{"compound": "ordered In0.2Ga0.6Al0.2N", "space_group": "#160", "system": "-1.6% biaxial strain in the (0001) plane", "method": "PET-OMat-S (machine-learned potential)", "lowest zone-center optical phonon frequency (negative if imaginary) [cm-1]": 68.29}
{"compound": "Ag3Au5", "space_group": "#38", "method": "PBEsol", "lowest zone-center optical phonon frequency (negative if imaginary) [cm-1]": 50.89}
{"compound": "AuCd2Hf", "space_group": "#216", "method": "SevenNet-l3i5 (machine-learned potential)", "lowest zone-center optical phonon frequency (negative if imaginary) [cm-1]": 63.87}
{"compound": "CGe2SiSn4", "space_group": "#38", "system": "-0.8% uniaxial strain along [100]", "method": "HSE06", "lowest zone-center optical phonon frequency (negative if imaginary) [cm-1]": 45.86}
{"compound": "RhSbV", "space_group": "#216", "system": "at 5 GPa", "method": "PBEsol", "lowest zone-center optical phonon frequency (negative if imaginary) [cm-1]": 213.6}
{"compound": "TiNb3Mo2C3", "space_group": "P3m1", "method": "MACE-MPA-0 (machine-learned potential)", "lowest zone-center optical phonon frequency (negative if imaginary) [cm-1]": 44.63}
{"compound": "HfO2", "space_group": "#29", "system": "-2% uniaxial strain along [010]", "method": "r2SCAN", "lowest zone-center optical phonon frequency (negative if imaginary) [cm-1]": 128.3, "mean κ_lat (T = 300 K) [W m-1 K-1]": 11.81, "average lattice thermal conductivity of the isotopically pure crystal at 300 K [W m-1 K-1]": 11.85, "observed": "unstrained HfO2 (phase not stated): thermal conductivity = 1.14 W/(m K) (298 to 698 K)"}
{"compound": "Ga2RhZn3", "space_group": "#71", "method": "r2SCAN", "lowest zone-center optical phonon frequency (negative if imaginary) [cm-1]": 42.61}
{"compound": "BaMgO8S2", "space_group": "#148", "system": "+2.4% biaxial strain in the (10-10) plane", "method": "r2SCAN", "lowest zone-center optical phonon frequency (negative if imaginary) [cm-1]": 81.67, "mean clamped-ion dielectric constant": 2.592, "n∞ (orientational average)": 1.610}
{"compound": "CaMg2Cu2", "space_group": "I4/mmm", "method": "HSE06", "lowest zone-center optical phonon frequency (negative if imaginary) [cm-1]": 106.1}
{"compound": "SrCa2SnO", "space_group": "P4/mmm", "method": "PBEsol", "lowest zone-center optical phonon frequency (negative if imaginary) [cm-1]": 91.87}
{"compound": "SrCaO2", "space_group": "I41/amd", "system": "-1.5% uniaxial strain along [110]", "method": "r2SCAN", "lowest zone-center optical phonon frequency (negative if imaginary) [cm-1]": 139.1, "mean clamped-ion dielectric constant": 3.530, "n∞ (orientational average)": 1.879}
{"compound": "CdGa2N4Si", "space_group": "#121", "system": "at 10 GPa", "method": "HSE06", "lowest zone-center optical phonon frequency (negative if imaginary) [cm-1]": 157.3}
{"compound": "ordered SnPtS3.5Te0.5", "space_group": "#8", "method": "PBEsol", "lowest zone-center optical phonon frequency (negative if imaginary) [cm-1]": 65.79}
{"compound": "NiSn", "space_group": "#194", "system": "-0.75% uniaxial strain along [0001]", "method": "WC", "lowest zone-center optical phonon frequency (negative if imaginary) [cm-1]": 145.7}
{"compound": "AgBi3S6", "space_group": "P-1", "system": "-1.6% uniaxial strain along [010]", "method": "PBEsol", "lowest zone-center optical phonon frequency (negative if imaginary) [cm-1]": 30.90}
{"compound": "chalcostibite CuS2Sb", "space_group": "#62", "method": "PET-OMat-S+D3(BJ) (machine-learned potential)", "lowest zone-center optical phonon frequency (negative if imaginary) [cm-1]": 29.94}
{"compound": "Bi2O7Sr2", "space_group": "#74", "method": "r2SCAN", "lowest zone-center optical phonon frequency (negative if imaginary) [cm-1]": 57.54}
{"compound": "CSn3Ta", "space_group": "#221", "method": "HISS", "lowest zone-center optical phonon frequency (negative if imaginary) [cm-1]": -65.53}
{"compound": "ordered CsK1.5Na0.5H2F", "space_group": "#5", "system": "+0.5% biaxial strain in the (001) plane", "method": "PBEsol", "lowest zone-center optical phonon frequency (negative if imaginary) [cm-1]": -53.13, "mean clamped-ion dielectric constant": 2.705, "n∞ (orientational average)": 1.645}
{"compound": "S2Se4Sn3", "space_group": "#8", "system": "+1.5% biaxial strain in the (001) plane", "method": "PET-OMat-S+D3(BJ) (machine-learned potential)", "lowest zone-center optical phonon frequency (negative if imaginary) [cm-1]": 56.67}
{"compound": "Cu4PSi", "space_group": "#166", "method": "HSE06", "lowest zone-center optical phonon frequency (negative if imaginary) [cm-1]": 79.64}
{"compound": "HRbS", "space_group": "#87", "method": "PBEsol", "lowest zone-center optical phonon frequency (negative if imaginary) [cm-1]": 44.50, "mean clamped-ion dielectric constant": 3.561, "n∞ (orientational average)": 1.887}
{"compound": "HfN6Ti2Zr3", "space_group": "#164", "method": "PBEsol", "lowest zone-center optical phonon frequency (negative if imaginary) [cm-1]": 90.63, "e-ph resistivity at 300 K (I ∥ ab) [uOhm cm]": 17.55, "c-axis ρe-ph at 300 K [uOhm cm]": 16.31, "e-ph coupling constant": 0.695, "electron mean free path λ (300 K) [nm]": 4.835}
{"compound": "Cs2NaLiSe2", "space_group": "P-4m2", "method": "WC", "lowest zone-center optical phonon frequency (negative if imaginary) [cm-1]": 51.25}
{"compound": "CuAu-ordered Ga0.5Al0.5N", "system": "+1.12% shear strain between [100] and [001]", "method": "PET-OMAD-S (machine-learned potential)", "lowest zone-center optical phonon frequency (negative if imaginary) [cm-1]": 245.4, "mean κ_lat (T = 300 K) [W m-1 K-1]": 127.0, "phonon thermal conductivity κph in the plane normal to c at 300 K [W m-1 K-1]": 137.3, "lattice thermal conductivity parallel to c (300 K) [W m-1 K-1]": 106.3, "average lattice thermal conductivity of the isotopically pure crystal at 300 K [W m-1 K-1]": 135.4}
{"compound": "AgF6Pb", "space_group": "#2", "method": "HSE06", "lowest zone-center optical phonon frequency (negative if imaginary) [cm-1]": 23.54}
{"compound": "Pb3S3Se2Sn2", "space_group": "#166", "method": "r2SCAN", "lowest zone-center optical phonon frequency (negative if imaginary) [cm-1]": -42.80}
{"compound": "Ta2P3", "space_group": "P-6m2", "system": "on the lattice of Mo2P3", "method": "r2SCAN", "lowest zone-center optical phonon frequency (negative if imaginary) [cm-1]": 115.3}
{"compound": "ordered Cd0.4Hg0.4Zn0.2Te", "space_group": "#160", "method": "PBEsol", "lowest zone-center optical phonon frequency (negative if imaginary) [cm-1]": 18.32}
{"compound": "AuNbTa", "space_group": "#129", "method": "PET-MAD-S 1.6 (machine-learned potential)", "lowest zone-center optical phonon frequency (negative if imaginary) [cm-1]": 72.07}
{"compound": "B4Cr", "space_group": "#71", "system": "-0.8% biaxial strain in the (001) plane", "method": "HSE06", "lowest zone-center optical phonon frequency (negative if imaginary) [cm-1]": 402.4}